Crystal, Case, Functional, BE(Pd 3d5/2) relative to the Fermi edge with single-line experimental calibration [eV], Pd 3d5/2 core-level shift with respect to the substrate line [eV]
bare (111)-oriented palladium surface, "surface Pd atom (bonded to H and 9 Pd; level with the adsorbate-free surface's top heavy atom; one of 3 alike) beside adsorbed atomic H, adsorbed at a surface density of 0.95 × 10¹⁴ per cm²", PBEsol ΔSCF on r2SCAN+rVV10 geometries, 335.00, -0.08